DFT results

| Crystal | System | Method | Remark | Result |
|---|---|---|---|---|
| amorphous oxide with a metal composition of In:Ga:Zn = 1:4:1 | O atom (bonded to 1 In and 2 Ga; 3.38 Å from the defect) at an O vacancy (charge 0; the missing O was bonded to 2 Ga and 1 Zn; nearest metals Ga at 1.6 Å, Zn at 1.7 Å, Ga at 2.2 Å, Ga at 2.6 Å and In at 3.3 Å) | HSE06 on r2SCAN geometries | such values missed their lab check; a learned potential made the glass | quadrupole coupling C_Q of ¹⁷O 5.20 MHz |
| amorphous oxide with a metal composition of In:Ga:Zn = 4:1:1 | O atom (bonded to 4 In at 2.05 to 2.51 Å), defect-free, quenched sample 7 | HSE06 on r2SCAN geometries | such values missed their lab check; a learned potential made the glass | quadrupole coupling C_Q of ¹⁷O 2.85 MHz |
| amorphous In-Zn mixed oxide with a molar In-to-Zn ratio of 1:1 | O atom (bonded to 3 In and 1 Zn at 1.93 to 2.62 Å), defect-free, quenched sample 7 | HSE06 on r2SCAN geometries | such values missed their lab check; a learned potential made the glass | quadrupole coupling C_Q of ¹⁷O -3.42 MHz |
| amorphous oxide with a metal composition of In:Ga:Zn = 3:1:1 | O atom (bonded to 3 In and 1 Ga; 3.11 Å from the defect) at an O vacancy holding two H (charge +2; as one H on metal and a hydroxyl; the missing O was bonded to 4 In; nearest metals In at 2.1 Å, In at 2.5 Å, In at 2.6 Å, In at 3.1 Å and In at 3.7 Å) | LAK on r2SCAN geometries | such values missed their lab check; a learned potential made the glass | quadrupole coupling C_Q of ¹⁷O -2.16 MHz |
| amorphous In-Zn oxide (In:Zn = 1:5) | O atom (bonded to 1 In and 3 Zn; 3.89 Å from the defect) at interstitial H (charge +1; as a hydroxyl; nearest metals Zn at 2.4 Å, Zn at 2.4 Å, Zn at 2.5 Å, Zn at 2.8 Å and Zn at 2.8 Å) | r2SCAN meta-GGA | such values missed their lab check; a learned potential made the glass | quadrupole coupling C_Q of ¹⁷O 3.40 MHz; field-gradient asymmetry η 0.73 |
| amorphous In-Zn oxide (In:Zn = 5:1) | O atom (bonded to 3 In; to 4 In without the defect; 1.57 Å from the defect) at an O vacancy (charge +2; the missing O was bonded to 3 In and 1 Zn; nearest metals Zn at 1.3 Å, In at 2.3 Å, In at 2.4 Å, In at 2.9 Å and Zn at 3.2 Å) | HSE06 on r2SCAN geometries | such values missed their lab check; a learned potential made the glass; includes a lasting rearrangement of the glass | quadrupole coupling C_Q of ¹⁷O 5.27 MHz |
| amorphous In-Ga oxide (In:Ga = 3:1) | O atom (bonded to 3 In and 1 Ga at 1.94 to 2.29 Å), defect-free, quenched sample 6 | r2SCAN meta-GGA | such values missed their lab check; a learned potential made the glass | quadrupole coupling C_Q of ¹⁷O -1.63 MHz; field-gradient asymmetry η 0.61 |
| amorphous In-Ga-Zn oxide (In:Ga:Zn = 1:3:2) | O atom (bonded to 1 Ga and 2 Zn; to 1 Ga and 3 Zn without the defect; 2.63 Å from the defect) at an O vacancy holding two H (charge +2; as one H on metal and a hydroxyl; the missing O was bonded to 1 Ga and 3 Zn; nearest metals Zn at 1.8 Å, Zn at 1.9 Å, Ga at 2.2 Å, Zn at 2.9 Å and Ga at 3.3 Å) | HSE06 on r2SCAN geometries | such values missed their lab check; a learned potential made the glass | quadrupole coupling C_Q of ¹⁷O 4.91 MHz |
| amorphous oxide with a metal composition of In:Ga:Zn = 5:1:3 | O atom (of a hydroxyl; neighbours Zn at 2.05 Å (which has 5 O), In at 2.15 Å (5 O), In at 2.21 Å (5 O); H at 0.995 Å; 0.99 Å from the defect) at interstitial H (charge -1; as a hydroxyl; nearest metals In at 2.5 Å, In at 2.5 Å, Zn at 2.5 Å, In at 2.6 Å and In at 2.7 Å) | LAK on r2SCAN geometries | such values missed their lab check; a learned potential made the glass; it may ionize in a larger cell; metals trap two of the electrons, and in HSE06 such forms are almost never as stable as charge +1; includes a lasting rearrangement of the glass | quadrupole coupling C_Q of ¹⁷O -5.44 MHz; field-gradient asymmetry η 0.40 |
| amorphous In-Ga mixed oxide with a molar In-to-Ga ratio of 1:1 | O atom (bonded to 3 Ga; 3.48 Å from the defect) at an O vacancy with one H 2.5 Å away (charge -1; as H on metal; the missing O was bonded to 3 In; the metals nearest to the vacant site are In at 1.6 Å, In at 1.9 Å, In at 2.2 Å, Ga at 3.2 Å and In at 3.5 Å) | r2SCAN meta-GGA | such values missed their lab check; a learned potential made the glass; metals trap two of the electrons, and in HSE06 such forms are almost never as stable as charge +1 | quadrupole coupling C_Q of ¹⁷O 6.30 MHz; field-gradient asymmetry η 0.17 |
| amorphous In-Zn oxide (In:Zn = 1:3) | O atom (bonded to 2 In and 2 Zn; 3.31 Å from the defect) at an O vacancy holding one H (charge -1; as H on metal; the missing O was bonded to 3 In and 1 Zn; nearest metals Zn at 1.8 Å, In at 1.9 Å, Zn at 2.0 Å, In at 2.8 Å and In at 3.7 Å) | r2SCAN meta-GGA | such values missed their lab check; a learned potential made the glass; it may ionize in a larger cell; metals trap two of the electrons, and in HSE06 such forms are almost never as stable as charge +1; includes a lasting rearrangement of the glass | quadrupole coupling C_Q of ¹⁷O 3.10 MHz; field-gradient asymmetry η 0.19 |
| amorphous oxide with a metal composition of In:Ga:Zn = 2:1:2 | O atom (bonded to 2 Ga and 2 Zn at 1.88 to 2.20 Å), defect-free, quenched sample 7 | HSE06 on r2SCAN geometries | such values missed their lab check; a learned potential made the glass | quadrupole coupling C_Q of ¹⁷O -4.42 MHz |
| amorphous Ga-Zn mixed oxide with a molar Ga-to-Zn ratio of 1:1 | O atom (bonded to 1 Ga and 2 Zn; 3.56 Å from the defect) (the higher in coupling of 2 such) at an O vacancy holding one H (charge +1; as H on metal; the missing O was bonded to 2 Ga and 1 Zn; nearest metals Ga at 1.8 Å, Zn at 2.0 Å, Ga at 2.8 Å, Ga at 3.5 Å and Ga at 3.6 Å) | r2SCAN meta-GGA | such values missed their lab check; a learned potential made the glass | quadrupole coupling C_Q of ¹⁷O 4.96 MHz; field-gradient asymmetry η 0.43 |
| amorphous oxide with a metal composition of In:Ga:Zn = 10:1:1 | O atom (bonded to 4 In; 2.77 Å from the defect) at an O vacancy with one H 2.7 Å away (charge -1; as H on metal; the missing O was bonded to 3 In; the metals nearest to the vacant site are Ga at 1.6 Å, In at 2.1 Å, In at 2.1 Å, In at 2.2 Å and In at 3.9 Å) | r2SCAN meta-GGA | such values missed their lab check; a learned potential made the glass; it may ionize in a larger cell; metals trap two of the electrons, and in HSE06 such forms are almost never as stable as charge +1 | quadrupole coupling C_Q of ¹⁷O 1.93 MHz; field-gradient asymmetry η 0.39 |
| amorphous In-Zn mixed oxide with a molar In-to-Zn ratio of 2:1 | O atom (bonded to 3 In; 2.64 Å from the defect) at an O vacancy holding one H (charge -1; as H on metal; the missing O was bonded to 3 In; nearest metals In at 1.7 Å, In at 2.3 Å, In at 2.5 Å, In at 3.0 Å and In at 3.0 Å) | HSE06 on r2SCAN geometries | such values missed their lab check; a learned potential made the glass; the structure isn't a minimum in HSE06; it may ionize in a larger cell; metals trap two of the electrons, and in HSE06 such forms are almost never as stable as charge +1 | quadrupole coupling C_Q of ¹⁷O 5.22 MHz |
| amorphous oxide with a metal composition of In:Ga:Zn = 2:3:1 | O atom (bonded to 1 In, 1 Ga and 1 Zn; to 1 In, 1 Ga and 2 Zn without the defect; 3.25 Å from the defect) at an O vacancy with one H 4.2 Å away (charge -1; as H on metal; the missing O was bonded to 2 In and 2 Ga; the metals nearest to the vacant site are In at 1.6 Å, Zn at 1.8 Å, Ga at 1.9 Å, Ga at 3.1 Å and Ga at 3.6 Å) | r2SCAN meta-GGA | such values missed their lab check; a learned potential made the glass; it may ionize in a larger cell; metals trap two of the electrons, and in HSE06 such forms are almost never as stable as charge +1 | quadrupole coupling C_Q of ¹⁷O 5.69 MHz; field-gradient asymmetry η 0.32 |